Computed values

## W<sub>6</sub>Si<sub>3</sub>CN<sub>2</sub> (P2)
DFT-LDA results
remark: doubtful: it includes the strain energy of another functional's geometry
E<sub>mix</sub> (ref. W<sub>2</sub>SiN and W<sub>2</sub>SiC, both Pmm2): -11.11 meV per atom